DFT results

## Si2N2O(110) covered by ThTe(110)
r2SCAN+rVV10 with HSE06 band edges results
remark: this method failed a lab check: a barrier's change between two metals on one substrate
electron barrier: 3.92 eV
hole barrier: 2.73 eV

## LaCuOS(001) covered by LaRh2(100)
r2SCAN+rVV10 with HSE06 band edges results
remark: this method failed a lab check: a barrier's change between two metals on one substrate
electron barrier: 1.87 eV
hole barrier: 0.99 eV

## ErSi on Ge(001)
r2SCAN with HSE06 band edges results
remark: 4f levels left out
electron barrier: 0.40 eV
hole barrier: 0.25 eV

## ZrNi2Ga in contact with AlAs(110)
r2SCAN with HSE06 band edges results
remark: this method failed its lab check
electron barrier: 0.86 eV
hole barrier: 1.14 eV

## LiI(100) covered by HoS(100)
r2SCAN+rVV10 with HSE06 band edges results
remark: this method failed a lab check: a barrier's change between two metals on one substrate; 4f levels left out
electron barrier: 0.66 eV
hole barrier: 4.31 eV

## interstitial H at the Al(001)/Si(001) interface, sheet concentration of 1.69×10¹⁴ atoms/cm²
r2SCAN results
remark: an idealized interface; this method failed its lab check
electron barrier: 0.63 eV
hole barrier: 0.15 eV

## Zr(0001)/1L α-In2Se3 (octahedral In down) contact
r2SCAN+rVV10 with HSE06 band edges results
remark: the sheet didn't stay whole; this method failed a lab check: a barrier's change between two contacts, against spectra
electron barrier: 0.651 eV
hole barrier: 0.887 eV

## P-6m2 WN(0001) on C2/m Lu2Si2O7(110)
r2SCAN+rVV10 with HSE06 band edges results
remark: this method failed a lab check: a barrier's change between two metals on one substrate
electron barrier: 2.06 eV
hole barrier: 4.66 eV